crystal	symmetry	system	theory	remark	result
ZrTi$_3$Si$_2$Ge$_2$	Pm	+1.6% biaxial strain in the (010) plane	MACE-MPA-0 (machine-learned potential)	-	strain energy 6.680 meV atom⁻¹; average in-plane normal stress (+ tensile, − compressive) 4.032 GPa
MgAl	Fd$\bar{3}$m	-	DFT-r2SCAN	-	volume per atom 18.7 Å³ per atom
Co2CrGa	Fm-3m	-	DFT-r2SCAN	-	bulk elastic modulus 215 GPa
VN	Fm$\bar{3}$m	at 9 GPa	DFT-PBEsol	-	electronic density of states at the Fermi level N(E$_F$) 0.813 states/eV per atom; average Fermi velocity 4.698 10⁵ m/s
CrNbF$_6$	I4/mmm	+4.5% biaxial strain in the (001) plane, other dimensions held	DFT-PBE	-	largest on-site spin moment 3.719 μ_B; strain energy 41.85 meV atom⁻¹; average in-plane normal stress (+ tensile, − compressive) 7.741 GPa
Cu4BN2Cl	P4/mmm	-	DFT-PBEsol	-	ρ$_{calc}$ 5.764 g/cm^3; mean nearest-neighbour (NN) spacing 1.864 Å; lattice parameter along the a axis 3.926 Å; lattice constant c 6.140 Å; average of the 2 shortest interatomic distances from the Cu site 2.011 Å
GaAlN$_2$	P3m1	P3m1 order with 17% unlike pairs	DFT-PBEsol	-	volume per atom 10.9 Å³ per atom
CsHgSb	P6$_3$/mmc	-	SevenNet-l3i5+D3(BJ) (machine-learned potential)	without LO-TO splitting	highest optical phonon frequency at Γ 117 1/cm